Computed values

* Ba3SrRh2O9 (space group #164): r²SCAN free-carrier plasma frequency 1.60 eV, root-mean-square Fermi velocity 2.57 ×10⁵ m/s, ρ_0λ product 50.1 ×10⁻¹⁶ Ω m², plasma frequency along the direction where it is lowest 0.83 eV, plasma frequency along the direction where it is highest 1.87 eV, ρλ product along the best axis 37.0 ×10⁻¹⁶ Ω m²
* Ca2PdPtZn (space group #44): r²SCAN free-carrier plasma frequency 5.03 eV, root-mean-square Fermi velocity 6.99 ×10⁵ m/s, ρ_0λ product 14.4 ×10⁻¹⁶ Ω m², plasma frequency along the direction where it is lowest 4.42 eV, plasma frequency along the direction where it is highest 5.79 eV, ρλ product along the best axis 11.2 ×10⁻¹⁶ Ω m²